First-principles data

Q: What does r²SCAN+rVV10 give for SiH(NMe2)3 adsorbed on a free monolayer of WSe2 (undissociated, 0.66 molecules/nm²)?
A: The shortest non-bonded adsorbate H to surface Se distance is 2.91 Å.